compound	case	method	remark	result
polar orthorhombic (space group No. 29) HfO2 with Zr on 50% of cation sites, the dopants arranged to fill adjacent cation planes normal to c in turn	fully relaxed Hf16Zr16O64 supercell, single-domain, x_1 along the long axis and x_3 along P, with P referenced to fluorite	r²SCAN	not checked against measurements	d33 -1.7 pm/V; d31 -3.6 pm/V; d32 -2.2 pm/V; d15 -3.3 pm/V; d24 7.5 pm/V; substrate-clamped piezoelectric response d33,f along c -3.46 pm/V
wurtzite Al0.67Sc0.33N with B on 4.17% of the cation sites	stress-free, one quasi-random Al30Sc16B2N48 cell, single domain	LDA	the same calculation in r2SCAN+rVV10 missed its lab check	d33 36.0 pm/V; d31 -13.0 pm/V; d15 -2.3 pm/V; substrate-clamped piezoelectric response d33,f along c 16.63 pm/V
wurtzite Al0.75Sc0.25N with Mg on 12.5% of the cation sites and compensating vacancies on 4.17% of the N sites	stress-free, one quasi-random Al30Sc12Mg6N46 cell, single domain	HSE06	the same calculation in r2SCAN+rVV10 missed its lab check	d33 24.4 pm/V; d31 -8.4 pm/V; d15 -2.4 pm/V; substrate-clamped piezoelectric response d33,f along c 13.92 pm/V
B4 AlN with 8.33% P occupancy of the anion site	Al48P4N44 supercell, zero stress, monodomain	r²SCAN	the same calculation in r2SCAN+rVV10 missed its lab check	d33 5.2 pm/V; d31 -2.0 pm/V; d15 -2.4 pm/V; substrate-clamped piezoelectric response d33,f along c 4.18 pm/V
Sc-doped polar orthorhombic (Pca2_1) Hf0.5Zr0.5O2 with Sc on 6.25% of cation sites, compensating vacancies on 1.56% and uncompensated vacancies on 1.56% of the O sites	fully relaxed, one Hf15Zr15Sc2O62 special quasirandom structure (SQS), single-domain, x_1 along the long axis and x_3 along P, with P referenced to fluorite	PBEsol	not checked against measurements	d33 -2.6 pm/V; d31 -1.9 pm/V; d32 -2.4 pm/V; d15 -2.6 pm/V; d24 8.1 pm/V; substrate-clamped piezoelectric response d33,f along c -3.99 pm/V
polar Pca2₁ phase of HfO2 with 12.5 cat.% Lu and compensating vacancies on 3.12% of O sites	fully relaxed, one Hf28Lu4O62 special quasirandom structure (SQS), single-domain, x_1 along the long axis and x_3 along P, with P referenced to fluorite	PBEsol	not checked against measurements	d33 -0.9 pm/V; d31 3.1 pm/V; d32 -3.6 pm/V; d15 5.2 pm/V; d24 9.5 pm/V; substrate-clamped piezoelectric response d33,f along c -1.17 pm/V
wurtzite Ga0.75Sc0.25N with Al on 16.7% of the cation sites	stress-free, one quasi-random Ga28Sc12Al8N48 cell, single domain	HSE06	the same calculation in r2SCAN+rVV10 missed its lab check	d33 9.3 pm/V; d31 -3.6 pm/V; d15 -2.9 pm/V; substrate-clamped piezoelectric response d33,f along c 6.03 pm/V
polar orthorhombic (Pca21) HfO2 with Al on 6.25% of the cation sites and compensating vacancies on 1.56% of the O sites, with the dopants filling adjacent cation planes in turn, normal to the polar phase's b axis	fully relaxed Hf30Al2O63 supercell, single-domain, x_1 along the long axis and x_3 along P, with P referenced to fluorite	r²SCAN	not checked against measurements	d33 -2.6 pm/V; d31 -8.0 pm/V; d32 -0.7 pm/V; d15 -6.7 pm/V; d24 7.2 pm/V; substrate-clamped piezoelectric response d33,f along c -4.27 pm/V
wurtzite-structure GaN containing 4.17 at.% magnesium and 4.17 at.% tin relative to total cations	unstressed single-domain crystal, disorder represented by a single Ga44Mg2Sn2N48 quasirandom cell	HSE06	the same calculation in r2SCAN+rVV10 missed its lab check	d33 3.0 pm/V; d31 -1.5 pm/V; d15 -3.2 pm/V; substrate-clamped piezoelectric response d33,f along c 2.21 pm/V
wurtzite-structure AlN containing 4.17 at.% strontium and 4.17 at.% zirconium relative to total cations	unstressed single-domain crystal, disorder represented by a single Al44Sr2Zr2N48 quasirandom cell	r²SCAN+rVV10	this method missed its lab check	d33 7.1 pm/V; d31 -2.8 pm/V; d15 -3.4 pm/V; substrate-clamped piezoelectric response d33,f along c 5.12 pm/V
In-doped wurtzite GaN with In on 25% of cation sites	unstressed single-domain crystal, disorder represented by a single Ga36In12N48 quasirandom cell	r²SCAN+rVV10	this method missed its lab check	d33 3.9 pm/V; d31 -2.0 pm/V; d15 -4.3 pm/V; substrate-clamped piezoelectric response d33,f along c 2.77 pm/V
Gd-doped wurtzite AlN with Gd on 25% of cation sites	unstressed single-domain crystal, disorder represented by a single Al36Gd12N48 quasirandom cell	PBEsol	the same calculation in r2SCAN+rVV10 missed its lab check	d33 12.4 pm/V; d31 -5.5 pm/V; d15 -5.9 pm/V; substrate-clamped piezoelectric response d33,f along c 7.32 pm/V
Gd-doped wurtzite GaN with Gd on 25% of cation sites	unstressed single-domain crystal, disorder represented by a single Ga36Gd12N48 quasirandom cell	r²SCAN	the same calculation in r2SCAN+rVV10 missed its lab check	d33 9.1 pm/V; d31 -4.2 pm/V; d15 -4.9 pm/V; substrate-clamped piezoelectric response d33,f along c 5.35 pm/V
polar orthorhombic (Pca21) Hf0.25Zr0.75O2 with Y on 12.5% of the cation sites and compensating vacancies on 3.12% of the O sites	stress-free, one quasi-random Zr21Hf7Y4O62 cell, single domain, axis 1 the long one and 3 along the polarization as counted from fluorite	HSE06	not checked against measurements; a more distorted form of the stress-free polar phase is lower	d33 -1.1 pm/V; d31 0.3 pm/V; d32 -2.1 pm/V; d15 1.9 pm/V; d24 10.6 pm/V; substrate-clamped piezoelectric response d33,f along c -1.78 pm/V
wurtzite-structure AlN containing 12.5 at.% lithium and 25 at.% silicon relative to total cations	unstressed single-domain crystal, disorder represented by a single Al30Si12Li6N48 quasirandom cell	r²SCAN+rVV10	this method missed its lab check	d33 5.3 pm/V; d31 -2.1 pm/V; d15 -2.3 pm/V; substrate-clamped piezoelectric response d33,f along c 4.15 pm/V
wurtzite-structure GaN containing 4.17 at.% calcium and 2.08 at.% niobium relative to total cations	unstressed single-domain crystal, disorder represented by a single Ga45Ca2NbN48 quasirandom cell	r²SCAN+rVV10	this method missed its lab check	d33 3.4 pm/V; d31 -1.7 pm/V; d15 -3.5 pm/V; substrate-clamped piezoelectric response d33,f along c 2.44 pm/V